Simulation summary

## antifluorite potassium sulfide
r²SCAN+D3(BJ) results
lowest optical phonon at the zone centre (negative if imaginary): 134.4 cm⁻¹